Calculated properties

| Compound | Space group | Functional | Result |
|---|---|---|---|
| TbMoO₄Cl | C2/m | r2SCAN | quadrupole coupling size (Cl) 7.52 MHz; highest NQR line (Cl) 3.88 MHz |
| CrOF | Pmmn | r2SCAN+U+rVV10 | quadrupole coupling size (O) 1.18 MHz; highest NQR line (O) 0.314 MHz; field gradient Vzz (F) -7.47 ×10²¹ V/m²; field gradient's asymmetry (F) 0.76 |
| BiAl2SbO8 | Cmmm | r2SCAN | quadrupole coupling size (Al) 4.08 MHz; highest NQR line (Al) 1.15 MHz; field gradient Vzz (Sb) -8.46 ×10²¹ V/m²; field gradient's asymmetry (Sb) 0.50; quadrupole coupling size (Sb) 111 MHz; highest NQR line (Sb) 31.9 MHz |
| Ba₂Pd₆InB | R-3m | r2SCAN | quadrupole coupling size (Pd) 106 MHz; highest NQR line (Pd) 30.9 MHz; field gradient Vzz (In) -25.2 ×10²¹ V/m²; field gradient's asymmetry (In) 0.00; quadrupole coupling size (In) 470 MHz; highest NQR line (In) 78.4 MHz |